Calculated properties

TiHf4CN4 in R3m, #160, (10-10) in-plane biaxial strain of -1.5% by DFT-PBE → lattice constant c 38.34 Å, density 12.28 g/cm³, mean distance to the nearest neighbour 2.216 Å, shortest distance from Hf to its first shell of neighbours 2.199 Å, longest distance from Hf to its first shell of neighbours 2.319 Å, strain normal to the (10-10) plane 1.076 %